DFT results

## CaC2S2O6F6 (R-3)
r²SCAN+rVV10 results
bulk modulus B: 9 GPa

## TaHfN (P4/nmm)
r2SCAN results
formation energy from the elements: -1.23 eV atom⁻¹

## CaSiF6 (R-3), anion: F
r2SCAN results
hydrolysis energy (forming HF): 0.42 eV per H₂O

## Sn3Mn2O8 (P6_3mc)
r²SCAN+U results
net magnetization: 0.00 μ_B/atom

## (010)-oriented ZrPbO4 surface (P2/c)
band alignment in G0W0 (on r²SCAN's bands) results
E_vac − E_VBM at the G0W0 level: 8.19 eV
electron affinity χ of the lowest-energy surface from G_0W_0: 4.80 eV

## PdAu2Te6 (P-31m), (10-11) surface
optB86b-vdW results
E_vac − EF: 5.04 eV

## (10-14)-oriented Ni3Hf2Si surface (R-3m), no spin
r2SCAN results
surface energy σ: 2.34 J/m2

## delafossite AlAgO2 (R-3m)
r2SCAN results
ρ: 6.29 g cm⁻³
ΔE vs. competing phases: -59 meV per atom
crystal binding energy relative to isolated atoms: 5.22 eV atom⁻¹

## Ti8GeO48C15 (P1)
r²SCANh results
calculated fundamental gap including spin–orbit effects: 3.39 eV
ρ: 2.74 g cm⁻³
ΔE vs. competing phases: 55 meV per atom

## Y2Hf2N3 (C2/m)
PBEsol results
mean atomic volume: 14.8 Å3/atom

## (100)-oriented Cu2BaO2 surface (I4_1/amd)
r²SCAN+rVV10 results
remark: may be polar
surface energy σ: 1.01 J/m2

## Mn11Cu7O24 (P1)
r2SCAN results
elastic shear modulus: 58 GPa
modulus of elasticity: 156 GPa

## perovskite TiCaO3 (Pnma), put: acceptor, on: cation, density: 19, kelvin: 700, level: hse06-edges, depth: 0.05
py-sc-fermi, on r²SCAN's energies with HSE06's band edges results
remark: with a chosen level of 0.05 eV
log10 of the free hole concentration in cm⁻³ at 700 K: 13.1
electron chemical potential at 700 K measured from the top of the valence band: 1.15 eV

## In4RhMg (I4/mcm)
r²SCAN+rVV10 results
formation energy from the elements: -0.30 eV atom⁻¹

## Ag2SiTe3 (Cmc2_1)
r²SCAN+rVV10 results
bulk modulus B: 48 GPa

## PbBaOTe (C2/m)
r²SCAN+rVV10 results
elastic shear modulus: 8 GPa
modulus of elasticity: 21 GPa